1. trigonal Mo<sub>4</sub>TiSe<sub>8</sub>Te<sub>2</sub> in P3m1, No. 156: rev-vdW-DF2 volume 21.4 Å³/atom
2. C40 CrSi<sub>2</sub> in P6<sub>2</sub>22, No. 180, -2% [11-20] uniaxial strain: hybrid DFT (HSE06) lattice constant c 6.305 Å, density 5.315 g/cm³, mean distance to the nearest neighbour 2.437 Å, shortest distance from Si to its first shell of neighbours 2.435 Å, longest distance from Si to its first shell of neighbours 2.529 Å, mean transverse strain 0.353 %; vs experiment: unstrained CrSi2 (C40, P6222): density = 4910 kg/m³; unstrained CrSi2 (hexagonal, P6222): a = 4.431, c = 6.371 Å
3. triclinic C<sub>10</sub>H<sub>22</sub>MnN<sub>4</sub>O<sub>16</sub>P<sub>4</sub> in P-1, No. 2, at a pressure of 5 GPa: HSEsol calculated band gap 4.49 eV
4. antifluorite Li<sub>2</sub>S: PBEsol+D3(BJ) calculated band gap 3.16 eV
5. cubic Sc<sub>2</sub>Hg<sub>3</sub>Sb<sub>4</sub> in P-43m, No. 215, +1.2% [110] uniaxial strain: DFT (PBEsol) hole mass (harmonic mean over directions) 0.110 m_e, energy relative to the unstrained cell 0.367 meV/atom, uniaxial stress, positive in tension 0.328 GPa
6. trigonal Cd<sub>6</sub>Se<sub>5</sub>Te in P-3m1, No. 164: PET-OMAD-S (machine-learned potential) elastic constant C44 34.33 GPa, Poisson's ratio (Hill average) 0.309, longitudinal speed of sound in a polycrystal 3.724 km/s, transverse speed of sound in a polycrystal 1.958 km/s, elastic Debye temperature 229.0 K
7. Cr6Al2O in P-3m1: HSE12s calculated band gap 0.00 eV
8. tetragonal Mg<sub>2</sub>SnS<sub>4</sub> in I-42m, No. 121: DFT (PBEsol) calculated band gap 2.34 eV; vs experiment: Mg2SnS4 (orthorhombic, Pnma): band gap = 2.05 eV (approximate)